Computed values

Al2SnN (P63/mmc) by PET-MAD-S 1.6 (machine-learned potential) (remark: doubtful: it relaxed to a cell whose proportions differ from the given one's by over 8%; without LO-TO splitting) → top optical phonon 460 cm⁻¹